Computed values

When LiCuBr2 [#31] is calculated with PBEsol, the lowest ω_opt(Γ) (< 0 if imaginary) is 37.59 cm^-1 and the average high-frequency dielectric constant is 4.070.